DFT results

YbNi₄Au [F4̄3m] | PBEsol with Hubbard-I f levels | calculated band gap in the Hubbard-I approximation (zero or set by a 4f level) 0.0 eV